Computed values

HSE06 hybrid DFT gives ZrV3Mo2N6 (#156) a formation energy of -0.84 eV/atom.